{"formula": "Cl atom elimination from WCl5(OH) upon gas-phase electron capture to leave the WCl4(OH)⁻ anion", "xc": "PBE0-D3(BJ)//ωB97X-D3(BJ)", "remark": "not checked against measurements", "thermochemical threshold energy at 0 K [eV]": -0.88}
{"formula": "gas-phase dissociative electron attachment e⁻ + PH(OMe) → PH⁻ + OCH3", "xc": "ωB97M-V//ωB97X-D3(BJ)", "remark": "not checked against measurements", "thermochemical threshold energy at 0 K [eV]": 2.35}
{"formula": "the gas-phase dissociative ionization e⁻ + AlH2Me → AlH2⁺ + CH3 + 2 e⁻", "xc": "B2GP-PLYP-D3(BJ)//ωB97X-D3(BJ)", "remark": "not checked against measurements", "thermochemical threshold energy at 0 K [eV]": 10.49}
{"formula": "the gas-phase dissociative ionization e⁻ + SiH3(nBu) → SiH3 + nBu⁺ (rearranged) + 2 e⁻", "xc": "r2SCAN-D4//ωB97X-D3(BJ)", "remark": "not checked against measurements", "thermochemical threshold energy at 0 K [eV]": 10.37}
{"formula": "F⁺ fragment ion production via e⁻ + SiF2Cl → SiFCl + F⁺ + 2e⁻ in the gas phase", "xc": "PBE0-D3(BJ)//ωB97X-D3(BJ)", "remark": "not checked against measurements", "thermochemical threshold energy at 0 K [eV]": 22.02}
{"formula": "H⁺ fragment ion production via e⁻ + SnH2F → SnHF + H⁺ + 2e⁻ in the gas phase", "xc": "B2GP-PLYP-D3(BJ)//ωB97X-D3(BJ)", "remark": "not checked against measurements", "thermochemical threshold energy at 0 K [eV]": 14.99}
{"formula": "gas-phase ion-pair formation e⁻ + PhSH → C6H5S⁺ (SMILES [S]c1ccccc1) + H⁻ + e⁻", "case": "parent molecule: benzenethiol", "xc": "ωB97M-V//ωB97X-D3(BJ)", "remark": "not checked against measurements; a ground state's spin is unsure", "thermochemical threshold energy at 0 K [eV]": 11.02}
{"formula": "reaction HfF3(NH3)(g) + e⁻ → HfF2(NH3)⁻(g, weakly bound fragment complex) + F(g)", "xc": "B2GP-PLYP-D3(BJ)//ωB97X-D3(BJ)", "remark": "not checked against measurements", "thermochemical threshold energy at 0 K [eV]": 6.56}
{"formula": "the gas-phase dissociative ionization e⁻ + SiPh(OMe)3 → SiPh(OMe)2⁺ + OCH3 + 2 e⁻", "xc": "r2SCAN-D4//ωB97X-D3(BJ)", "remark": "not checked against measurements", "thermochemical threshold energy at 0 K [eV]": 10.67}
{"formula": "the gas-phase dissociative electron attachment e⁻ + AlMe2(vinyl) → AlMe(vinyl)⁻ + CH3", "xc": "PBE0-D3(BJ)//ωB97X-D3(BJ)", "remark": "not checked against measurements", "thermochemical threshold energy at 0 K [eV]": 2.50}
{"formula": "O⁺ fragment ion production via e⁻ + InOBr → InBr + O⁺ + 2e⁻ in the gas phase", "xc": "PBE0-D3(BJ)//ωB97X-D3(BJ)", "remark": "not checked against measurements", "thermochemical threshold energy at 0 K [eV]": 15.94}
{"formula": "the gas-phase dissociative ionization e⁻ + CFI3 → CFI2 + I⁺ + 2 e⁻", "xc": "PBE0-D3(BJ)//ωB97X-D3(BJ)", "thermochemical threshold energy at 0 K [eV]": 12.10}
{"formula": "gas-phase ion-pair process e⁻ + Zr(NCO)4 → Zr(NCO)3⁺ + NCO⁻ + e⁻", "xc": "PBE0-D3(BJ)//ωB97X-D3(BJ)", "remark": "not checked against measurements", "thermochemical threshold energy at 0 K [eV]": 8.91}
{"formula": "gas-phase dissociative ionization e⁻ + InH2(SiMe3) → InH(SiMe3) + H⁺ + 2 e⁻", "xc": "r2SCAN-D4//ωB97X-D3(BJ)", "remark": "not checked against measurements", "thermochemical threshold energy at 0 K [eV]": 16.45}
{"formula": "the gas-phase dissociative electron attachment e⁻ + Sb(SiMe3)2 → Sb(SiMe3)⁻ + SiMe3", "xc": "r2SCAN-D4//ωB97X-D3(BJ)", "remark": "not checked against measurements", "thermochemical threshold energy at 0 K [eV]": 0.92}
{"formula": "the gas-phase dissociative electron attachment e⁻ + SnCl2(NMe2)2 → SnCl(NMe2)2 + Cl⁻", "xc": "PBE0-D3(BJ)//ωB97X-D3(BJ)", "remark": "not checked against measurements", "thermochemical threshold energy at 0 K [eV]": 0.03}
{"formula": "H⁺ fragment ion production via e⁻ + CHClI → CClI + H⁺ + 2e⁻ in the gas phase", "xc": "ωB97M-V//ωB97X-D3(BJ)", "remark": "not checked against measurements", "thermochemical threshold energy at 0 K [eV]": 17.24}
{"formula": "gas-phase dissociative ionization e⁻ + CH2NHMe → MeN=CH2⁺ + H + 2 e⁻", "case": "parent molecule: methylaminomethyl radical", "xc": "B2GP-PLYP-D3(BJ)//ωB97X-D3(BJ)", "remark": "not checked against measurements", "thermochemical threshold energy at 0 K [eV]": 10.45}
{"formula": "gas-phase ion-pair formation e⁻ + GeMe(OMe)3 → GeMe(OMe)2⁺ + OCH3⁻ + e⁻", "xc": "ωB97M-V//ωB97X-D3(BJ)", "remark": "not checked against measurements", "thermochemical threshold energy at 0 K [eV]": 9.03}
{"formula": "gas-phase dissociative ionization e⁻ + CH2=C=O → CHCO + H⁺ + 2 e⁻", "case": "parent molecule: ketene", "xc": "CCSD(T)//ωB97X-D3(BJ)", "thermochemical threshold energy at 0 K [eV]": 18.11}
{"formula": "ion-pair process e⁻ + Co(CO)3 → [Co(CO)2]⁻ + [CO]⁺ + e⁻ (gas phase)", "xc": "ωB97M-V//ωB97X-D3(BJ)", "remark": "not checked against measurements; a ground state's spin is unsure; spin-contaminated", "thermochemical threshold energy at 0 K [eV]": 14.66}
{"formula": "process SeO2Br2(g) + e⁻ → SeO2Br⁺(g, rearranged) + Br(g) + 2e⁻", "xc": "B2GP-PLYP-D3(BJ)//ωB97X-D3(BJ)", "remark": "not checked against measurements", "thermochemical threshold energy at 0 K [eV]": 10.40}
{"formula": "reaction CuCl(PF3)(g) + e⁻ → CuCl⁻(g) + PF3(g)", "xc": "ωB97M-V//ωB97X-D3(BJ)", "remark": "not checked against measurements", "thermochemical threshold energy at 0 K [eV]": 0.17}
{"formula": "the gas-phase dissociative electron attachment e⁻ + HfClBr3 → HfClBr2 + Br⁻", "xc": "CCSD(T)//ωB97X-D3(BJ)", "remark": "not checked against measurements", "thermochemical threshold energy at 0 K [eV]": 1.24}
{"formula": "gas-phase dissociative ionization e⁻ + Mo(CO)(CNMe) → Mo(CO)⁺ + CNMe + 2 e⁻", "case": "CNMe: methyl isocyanide", "xc": "PBE0-D3(BJ)//ωB97X-D3(BJ)", "remark": "not checked against measurements; a ground state's spin is unsure", "thermochemical threshold energy at 0 K [eV]": 8.32}
{"formula": "gas-phase dissociative ionization e⁻ + Ni(CO)2(SMe2) → Ni(CO)2⁺ + Me2S + 2 e⁻", "xc": "PBE0-D3(BJ)//ωB97X-D3(BJ)", "remark": "not checked against measurements; the double hybrid and the other functionals disagree", "thermochemical threshold energy at 0 K [eV]": 8.68}
{"formula": "dissociative electron ionisation of an isolated RuFCl3 molecule into RuFCl2⁺, atomic chlorine and 2 outgoing electrons", "xc": "CCSD(T)//ωB97X-D3(BJ)", "remark": "not checked against measurements; some of this molecule's thresholds have a large triples correction; a ground state's spin is unsure", "thermochemical threshold energy at 0 K [eV]": 12.11}
{"formula": "gas-phase dissociative ionization e⁻ + TiCp(OMe)3 → Ti(OMe)3 + Cp⁺ + 2 e⁻", "xc": "PBE0-D3(BJ)//ωB97X-D3(BJ)", "remark": "not checked against measurements", "thermochemical threshold energy at 0 K [eV]": 11.13}
{"formula": "gas-phase dissociative ionization e⁻ + AlMe3(OMe2) → AlMe3⁺ + Me2O + 2 e⁻", "xc": "CCSD(T)//ωB97X-D3(BJ)", "remark": "not checked against measurements", "thermochemical threshold energy at 0 K [eV]": 9.86}
{"formula": "dissociative electron ionisation of an isolated RhF(OH) molecule into Rh(OH)⁺, atomic fluorine and 2 outgoing electrons", "xc": "r2SCAN-D4//ωB97X-D3(BJ)", "remark": "not checked against measurements; a ground state's spin is unsure", "thermochemical threshold energy at 0 K [eV]": 12.77}
{"formula": "the gas-phase dissociative ionization e⁻ + RuMeF → RuF⁺ + CH3 + 2 e⁻", "xc": "r2SCAN-D4//ωB97X-D3(BJ)", "remark": "not checked against measurements", "thermochemical threshold energy at 0 K [eV]": 10.71}
{"formula": "gas-phase dissociative ionization e⁻ + CuMe2 → CuMe⁺ + CH3 + 2 e⁻", "xc": "r2SCAN-D4//ωB97X-D3(BJ)", "remark": "not checked against measurements; the double hybrid and the other functionals disagree", "thermochemical threshold energy at 0 K [eV]": 10.04}